| Crystal | Symmetry | Case | Theory | Remark | Ionization potential (IP) [eV] |
|---|---|---|---|---|---|
| F6RbSnTl(11-20) slab | P3m1, trigonal | 12.4 Å thick | HSE06 | - | 8.6 |
| CrGeTe3 | - | 2D sheet | PBEsol | - | 4.9 |
| Mo2S2SeTe | - | 2D sheet | PBEsol | doubtful | 5.1 |
| Al2CTe(11-20) slab | R3m, rhombohedral | 9.0 Å thick | PBE | - | 4.4 |